First-principles data

Calculations on Ga-site Be neighboring F at an interstitial site (Be_Ga–F_i) in wurtzite GaN (charge -1, spin 1/2, about Cs symmetry, nucleus: Ga with 4 N at 1.87 to 1.96 Å, 1.87 Å from the atom with the most spin) with HSE06 yield a quadrupole coupling eQVzz/h of ⁶⁹Ga of 20.9 MHz, a field-gradient asymmetry η of 0.70, a net spin on the atom (in its Voronoi cell) of -0.005 electrons, a net s spin on the atom (in its PAW sphere) of -0.006 electrons, a net p spin on the atom (in its PAW sphere) of -0.013 electrons and a net d spin on the atom (in its PAW sphere) of 0.009 electrons.